Computed values

Compound, Space group, Method, Remark, Formation energy [eV per atom]
Al5P2As3, I-4m2, DFT-PBEsol, -, -0.49
Nb4B2SnSb, P-6m2, DFT-r2SCAN, -, -0.50
Zn2PS4, I-42m, r2SCAN+D3(BJ)-ATM, -, -0.50
Hg2SrSi2, I4/mmm, DFT-HSE06, -, -0.04
GaAu3Sr2, Pmm2, DFT-PBEsol, -, -0.67
Au2BaBP, I4mm, DFT (LDA), -, -0.26
LaGe2TaO8, I-4, DFT (LDA), doubtful: it includes the strain energy of another functional's geometry, -2.70
GaNi2Ta, P4/mmm, r2SCAN+rVV10, -, -0.31